crystal; symmetry; functional; Voigt–Reuss–Hill shear modulus [GPa]; Young's modulus (Voigt–Reuss–Hill average) [GPa]; ν (Hill average); H_V (empirical estimate) [GPa]; polycrystalline longitudinal sound velocity [km/s]; speed of sound (shear waves, polycrystal) [km/s]
monoclinic ordered GaP₀.₆As₀.₄; #8; GFN1-xTB (tight binding); 35.78; 90.47; 0.264; 5.402; 5.117; 2.896